We ran optB88-vdW//rev-vdW-DF2 on atomic H adsorbed on Rh(111) (remark: the same calculation in rev-vdW-DF2 missed its lab check) and found that its formation energy referenced to gas-phase H2 is -0.46 eV. We ran rev-vdW-DF2 on MoHCp adsorbed on Mo/N-terminated β-Mo2N(001) (remark: this method missed its lab check) and found that its E_f [reference phases: Mo(s), CH4(g), H2(g)] is 4.29 eV. When the Ru(CH2CHCHCH)/Ru(10-15) adsorption system is calculated with r²SCAN+rVV10//rev-vdW-DF2 (remark: the same calculation in rev-vdW-DF2 missed its lab check), the E_f [reference phases: Ru(s), CH4(g), H2(g)] is 2.72 eV. When interstitial O in amorphous InGaZnO4 (cooling rate of 270 × 10¹² K/s) (at a site where it rests at charge 0 as a peroxide ion, with O bonded to Zn at 2.00 Å, In at 2.07 Å, Ga at 2.30 Å, and O bonded to Ga at 1.95 Å, In at 2.31 Å, In at 2.56 Å, Fermi level at the conduction band minimum, against ½O2) is calculated with DD-PBE0 (remark: a learned potential made the glass; not checked against measurements, and a related check on crystals missed; a single hole may be bound too weakly; one site in one model), the charged-state formation energy (q = -1) is -0.01 eV. We ran rev-vdW-DF2 on SiF adsorbed on Si-terminated C54-TiSi2(111) precovered with 8.8 Si per nm² (1.36 nm² cell) (remark: this method missed its lab check on clean surfaces) and found that its E_f [HF(g)/SiH4(g)/H2(g) reference] is -0.91 eV. When N-doped amorphous Ga-Zn-O (one N_O, Ga:Zn = 1:1) (O site originally coordinated by Ga (1.80 Å) and two Zn (1.85, 1.96 Å), E_F at the CBM, referenced to ½N2 and ½O2) is calculated with HISS (remark: a learned potential made the glass; not checked against measurements, and a related check on crystals missed; one site in one model), the charged-state formation energy (q = +1) is 6.80 eV and the charged-state formation energy (q = -1) is 3.47 eV. When the CH2CH(CH2)O/Ir(211) adsorption system is calculated with RPBE//rev-vdW-DF2 (remark: the same calculation in rev-vdW-DF2 missed its lab check), the E_f [CH4(g)/H2O(g)/H2(g) reference] is 3.51 eV. When the AlF2/Mo(321) adsorption system is calculated with r²SCAN+rVV10//rev-vdW-DF2 (remark: the same calculation in rev-vdW-DF2 missed its lab check), the E_f [reference phases: Al(s), HF(g), H2(g)] is -4.92 eV.